First-principles data

Pt3Pd3GeSi2 (No. 189) was studied in PBE, where its formation energy per atom equals -0.62 eV atom⁻¹.
Within PBE, HgSnSeTe (No. 123) is found to have a V/N of 28.4 Å3/atom.
HfTi6N7 (No. 139) was studied in PET-OMat-S (machine-learned potential), where its isotropic shear modulus μ (Hill approximation) equals 152.1 GPa, its Hill Young's modulus EH equals 383.7 GPa, its elastic stiffness coefficient c11 equals 467.3 GPa, its elastic stiffness coefficient c12 equals 204.7 GPa, its elastic stiffness coefficient c13 equals 138.1 GPa and its elastic stiffness coefficient c33 equals 518.1 GPa.
Ba3B2As4 (No. 19) was studied in HSE06@PBE, where its calculated minimum vertical band gap equals 2.014 eV.
CeRhCd2In3 (No. 115) was studied in PBEsol, where its formation energy per atom equals -0.33 eV atom⁻¹.
ordered PbSi1.5Ge2.5 (No. 119) (on the lattice of Sn2Si3Ge5) was studied in PBEsol, where its mean NN distance equals 2.452 Å and its average Pb-site bond length (4 nearest neighbors) equals 2.636 Å.
Mn6PtNi5 (No. 10) (-1.2% biaxial strain in the (010) plane) was studied in PBE, where its DOS within ~0.4 eV of EF equals 0.685 states/eV per atom, its spin polarization near EF equals -37.48 %, its largest single-site spin moment (m_max) equals 3.616 Bohr magnetons, its elastic strain energy equals 1.366 meV atom⁻¹ and its average of the two in-plane principal stresses (tension taken as positive) equals -1.047 GPa.
Within PBE, Rb2CrTlF6 (Fm-3m) is found to have a calculated Eg of 2.32 eV.